DFT results

Within r2SCAN with semicore states, the 96 O atoms in a-InGaZnO4 model prepared by cooling at 3 K/ps (defect-free, melt-quenched sample 7) (remark: such values missed their lab check; a learned potential made the glass) is found to have a mean absolute ¹⁷O quadrupolar coupling constant C_Q over all sites of 3.66 MHz, a mean absolute ¹⁷O quadrupolar coupling constant C_Q over the 47 sites coordinated by 3 metal atoms of 4.83 MHz and a mean absolute ¹⁷O quadrupolar coupling constant C_Q over the 47 sites coordinated by 4 metal atoms of 2.53 MHz.